DFT results

compound & symmetry & functional & result \\
\hline
Sr5GeSb2 & Pnma & r²SCAN+rVV10 & ΔEf -1.1 eV atom⁻¹ \\
cubic lead titanate & - & HSE06 & electron Fermi-surface complexity factor calculated with the HSE06 hybrid functional 11.7; HSE06 electron effective mass along the lightest direction 0.73 m0; HSE06 electron effective mass along the heaviest direction 0.73 m0; minimum same-k energy spacing from the lowest conduction band to the next near the conduction band minimum in HSE06 0.00 eV; assured electron complexity factor (HSE06) 5.7; assured m*_DOS,e (HSE06) 2.35 m0 \\